{"formula": "K4Y3PaS8", "sg": "R-3m", "xc": "r²SCAN+rVV10", "μ_Y [μB]": 0.04, "μ_Pa [μB]": 1.12}